Calculated properties

B20 PtAl (P2_13, no. 198), (001) facet, slab thickness = 4.9 Å by r²SCAN (remark: doubtful) -> density of states within about 0.2 eV of the Fermi energy 0.362 states/eV per atom
Hf4Rh3Zn (I4/mmm, no. 139), (100) facet, slab thickness = 11.6 Å by HSE -> density of states within about 0.2 eV of the Fermi energy 0.424 states/eV per atom
MgZrAl, (10-10) slab, around 14 Å in thickness, indices relative to the ordered structure's axes by r²SCAN (remark: doubtful: the average over energy may be far from the value at the Fermi level itself, and can even change the other way) -> density of states within about 0.2 eV of the Fermi energy 0.759 states/eV per atom
ScTi3 (Pmmn, no. 59), (001) facet, slab thickness = 20.9 Å by GGA-PBEsol -> density of states within about 0.2 eV of the Fermi energy 1.265 states/eV per atom
IrRh2Zn (I4/mmm, no. 139) by optPBE-vdW -> density of states within about 0.2 eV of the Fermi energy 0.781 states/eV per atom, mean Fermi velocity ⟨v_F⟩ 3.356 10⁵ m/s
BaCaAu2 (Fm-3m), (110) surface, 10.7 Å film by GGA-PBEsol (remark: doubtful) -> density of states within about 0.2 eV of the Fermi energy 0.669 states/eV per atom
PdCu2Sn4 (R-3m, no. 166) by rMS-RPBEl -> density of states within about 0.2 eV of the Fermi energy 0.365 states/eV per atom
MgRuIn2 (Cmcm, no. 63) by rev-vdW-DF2 -> density of states within about 0.2 eV of the Fermi energy 0.312 states/eV per atom
Y3PS2 (P-3m1, no. 164) by GGA-PBEsol -> density of states within about 0.2 eV of the Fermi energy 0.360 states/eV per atom, modulus of rigidity (Hill average) 58.79 GPa, E_VRH 147.2 GPa, C11 173.9 GPa, C12 50.87 GPa, C13 73.41 GPa
La2Cu3Al (P63/mmc), (10-10) surface, 14.4 Å film by HSE -> density of states within about 0.2 eV of the Fermi energy 0.432 states/eV per atom
Cs4PtO4, (010) slab, around 13 Å in thickness, indices relative to the ordered structure's axes by BEEF-vdW -> density of states within about 0.2 eV of the Fermi energy 1.249 states/eV per atom
Ge2SnTe4 (C2/m, no. 12), (110) facet, slab thickness = 11.6 Å by GGA-PBEsol -> density of states within about 0.2 eV of the Fermi energy 0.274 states/eV per atom
CaSc4Pd5 (P4/mmm, no. 123) by r²SCAN -> density of states within about 0.2 eV of the Fermi energy 0.537 states/eV per atom
TiPt7 (I4/mmm, no. 139), (100) facet, slab thickness = 5.8 Å by SG4 -> density of states within about 0.2 eV of the Fermi energy 1.084 states/eV per atom
ScRhCuAl (F-43m, no. 216), (110) facet, slab thickness = 8.7 Å by HSE -> density of states within about 0.2 eV of the Fermi energy 0.446 states/eV per atom
YGeBi (Cmcm), (001) surface, 10.4 Å film by HISS -> density of states within about 0.2 eV of the Fermi energy 0.365 states/eV per atom
MgLa2Ga2, (100) slab, ≈8-Å-thick layer with the outermost Ga substituted by Si, indices in the ordered crystal's lattice basis by vdW-DF-cx -> density of states within about 0.2 eV of the Fermi energy 0.806 states/eV per atom
Au3Ag2In2 (P-1, no. 2) by MS-B86bl (remark: doubtful) -> density of states within about 0.2 eV of the Fermi energy 0.315 states/eV per atom
SrHfIr2Al (I-4m2, no. 119), (100) facet, slab thickness = 12.7 Å by GGA-PBEsol -> density of states within about 0.2 eV of the Fermi energy 0.539 states/eV per atom
MgAuZn2 (I4/mmm, no. 139), (100) facet, slab thickness = 10.1 Å by HSE -> density of states within about 0.2 eV of the Fermi energy 0.277 states/eV per atom
CoPt2Pd (R-3m), (11-20) surface, 4.1 Å film by HSE12 -> density of states within about 0.2 eV of the Fermi energy 0.222 states/eV per atom, degree of spin polarisation around E_F 14.04 %, maximum atom-resolved spin moment 2.522 Bohr magnetons
MoRu2 (P6_3/mmc, no. 194), (0001) facet, slab thickness = 19.6 Å by HSE -> density of states within about 0.2 eV of the Fermi energy 0.808 states/eV per atom
Mn2AgAl3 (P4/mmm, no. 123), (101) facet, slab thickness = 10.7 Å by GGA-PBEsol -> density of states within about 0.2 eV of the Fermi energy 0.572 states/eV per atom, degree of spin polarisation around E_F -20.18 %, maximum atom-resolved spin moment 3.191 Bohr magnetons
MgZnGa (C2/m, no. 12), (110) facet, slab thickness = 11.1 Å by HSE (remark: doubtful) -> density of states within about 0.2 eV of the Fermi energy 0.267 states/eV per atom